Task: estimate the r2SCAN with HSE06 band edges result for the Cl_O defect in MgGa4O7 in C2/c (8f (0.1, 0.24, 0.61), growth conditions giving the lowest defect formation energy).
Answer: formation energy in the +1 charge state with the Fermi level at the valence band maximum -2.13 eV and formation energy in the -1 charge state with the Fermi level at the valence band maximum 6.11 eV

Task: estimate the DD-RSH-CAM result for the S_O defect in samarium iodate in P21/c (4e (0.36, 0.66, 0.05)) (remark: 4f levels left out).
Answer: trap level E_t − E_v (+/0) 3.15 eV and trap depth E_c − E_t (+/0) 3.31 eV

Q: What does r2SCAN meta-GGA give for a (001) slab of Hf2ZrAl in P4/mmm (ZrAl termination above 2 Hf and, on the other side, 2 Hf termination above ZrAl)?
A: The average surface energy is 1.90 J/m2 and the mean tensile surface stress averaged over in-plane directions is 1.9 N/m.

Q: What does r2SCAN meta-GGA give for the (11-26) surface of MgHgO2 in R-3m (ending in O over MgHg)?
A: The shift of the outer O atoms toward the vacuum, relative to the slab midplane is -0.11 Å.

Q: What does r2SCAN meta-GGA give for La_Hf-Ta_Hf in HZO in Pc (ordered alloy phase) (remark: the host may rearrange around La_Hf–Ta_Hf(+2))?
A: The trap level E_t − E_v (2+/+) is -0.14 eV.

Q: What does HSE06 hybrid DFT give for the (101) surface of Tl5Se2I in I4/mcm (ending in half a plane of Tl over Se, from the bulk band edges)?
A: The conduction band minimum below the vacuum level is 3.13 eV.

Task: estimate the r2SCAN with HSE06 band edges result for Ta vacancy in HoTaO4 in C2/c.
Answer: N_unpaired (q = +2) 1, N_unpaired (q = +1) 0.00, N_unpaired (q = 0) 1, N_unpaired (q = -1) 2, N_unpaired (q = -2) 1 and N_unpaired (q = -3) 0.00

Q: What does r2SCAN+U give for a random mixed crystal of GdGa0.5Ti0.5O3 in Pnma?
A: The enthalpy of formation is -3.28 eV/atom.

Task: estimate the r2SCAN+rVV10 with HSE06 band edges result for the In_Sn defect in tin telluride in Pnma (optimal growth conditions for forming the defect).
Answer: formation energy in the +1 charge state with the Fermi level at the valence band maximum 0.89 eV, formation energy in the 0 charge state with the Fermi level at the valence band maximum 0.62 eV and formation energy in the -1 charge state with the Fermi level at the valence band maximum 0.62 eV

Task: estimate the HSE06 hybrid DFT result for Cl_O-Zr_Al in α-alumina (remark: some electrons of Cl_O–Zr_Al(-3) may be the host's own; shallow levels aren't counted).
Answer: most negative stable charge state -3 e

Q: What does r2SCAN meta-GGA give for a (10-11) slab of LaNi2Rh3 in P6/mmm (half a plane of Rh termination above Ni)?
A: The electron work function is 4.13 eV.

Task: estimate the r2SCAN meta-GGA result for a random alloy of Ni3Ge0.25Sn0.75 in Pm-3m.
Answer: volume per atom 12.2 Å³ per atom

Task: estimate the r2SCAN meta-GGA result for the Vac_Zr⁰ defect in lakargiite (calcium zirconate) (in the zirconium-rich limit).
Answer: ΔE_f 15.97 eV

Q: What does r2SCAN with HSE06 band edges give for the S_B defect in Cu2GaBS4 in I-4 (optimal growth conditions for forming the defect)?
A: The defect formation energy E^f for a mid-gap Fermi level is 3.36 eV.

Task: estimate the r2SCAN meta-GGA result for the (001) surface of RhGa3 in Cmcm (ending in Ga over RhGa).
Answer: direction-averaged surface stress (tensile positive) -0.2 N/m

Q: What does r2SCAN meta-GGA give for the Vac_O⁰ defect in wolframite-type scandium tantalate (Wyckoff position 4g (0.28, 0.39, 0.06), O-rich limit)?
A: The ΔE_f is 6.57 eV.